Simulation summary

Compound	System	Method	Remark	Kinetic energy of the slab (at 26.2 fs) [eV]	Kinetic energy of the slab (at 37.8 fs) [eV]	Kinetic energy of the slab (at 65.9 fs) [eV]	Kinetic energy of the slab (at 94.2 fs) [eV]	Kinetic energy of the slab (at 140.2 fs) [eV]	Kinetic energy of the slab (at 168.9 fs) [eV]
(101) face of low-cristobalite SiO2 carrying 4.9 F atoms per nm²	one impact of a neutral 50 eV Ar atom, perpendicular incidence, target point 0.1 Å from the highest Si, line 0.72 Å from F lying 1.3 Å above the top and 0.10 Å from Si lying 0.1 Å below the top, substrate at 0 K, depth zero at the host's highest atom and negative above it	r2SCAN molecular dynamics	one trajectory, not a mean	25.04	27.90	18.95	19.86	17.21	17.78